Computed values

A Zr atom (bonded to 7 O at 2.02 to 2.43 Å; 3.3 Å into the amorphous ZrO2 from the electrode's outer plane) in a stack of metal-insulator-metal stack (amorphous ZrO₂, TiN(001) electrodes, O excess of 5.2 atoms/nm²) was studied in PBEsol ΔSCF on r²SCAN geometries (remark: atoms' shifts narrowly missed their lab check; one small model of the interface; a final state screened by an electron from the metal, up to 1 eV under the poorly screened one; the oxide's binding energies are probably too high), where its Fermi-referenced Zr 3d binding energy of the solid minus the vacuum-referenced value for ZrF₄ gas equals -8.98 eV.